DFT results

Sc2TiB6 in P-31m, Zr substituting for Sc, 1 in 12; HSEsol; density of states within about 0.4 eV of the Fermi level: 0.205 states/eV per atom
Ta3W3Mo2 in Amm2, Nb substituting for Ta (next to 2 Mo, 2 Ta and 4 W), 1 in 12; r²SCAN+SOC; density of states within about 0.4 eV of the Fermi level: 0.566 states/eV per atom
Au3Cu13 in Amm2, substitutional gallium impurity at the gold site (next to 2 Au and 10 Cu), 1 out of 6; HISS; density of states within about 0.4 eV of the Fermi level: 0.205 states/eV per atom
AgCu2SbTe4 in I-42m; MS0; density of states within about 0.4 eV of the Fermi level: 0.298 states/eV per atom
Zr2Pd2Ag2InAl in P-4m2, neutral vacancy on the indium sublattice, calculated in a cell of 32 atoms; SCAN+rVV10; density of states within about 0.4 eV of the Fermi level: 0.462 states/eV per atom
Sc4ZnS2 in Cmcm, neutral vacancy on the zinc sublattice, calculated in a cell of 28 atoms; r2SCAN meta-GGA; density of states within about 0.4 eV of the Fermi level: 0.659 states/eV per atom
Ba3InO in R-3m; HSEsol; density of states within about 0.4 eV of the Fermi level: 0.690 states/eV per atom
Ru2CoNi3Al6 in P3m1; DFT (PBEsol); density of states within about 0.4 eV of the Fermi level: 0.503 states/eV per atom
PdGeSe4 in P-1, substitutional arsenic impurity at the germanium site, 1 out of 6; rVV10; density of states within about 0.4 eV of the Fermi level: 0.427 states/eV per atom
C15 YbPt2, substitutional copper impurity at the platinum site, 1 out of 16; HSE06 hybrid DFT; density of states within about 0.4 eV of the Fermi level: 0.535 states/eV per atom
Mg4Pt2PdAu in R-3m; r2SCAN meta-GGA; density of states within about 0.4 eV of the Fermi level: 0.314 states/eV per atom
Nb4InGaB2 in P-6m2; DFT (PBEsol); density of states within about 0.4 eV of the Fermi level: 0.328 states/eV per atom